Computed values

We ran r²SCAN on CoPt2Cu2 (R-3m, no. 166) (remark: without LO-TO splitting) and found that its top optical phonon is 256 cm⁻¹. We ran GGA-PBEsol on Sc3RhGaAl2Sn2 (Amm2, no. 38) (remark: without LO-TO splitting) and found that its top optical phonon is 350 cm⁻¹.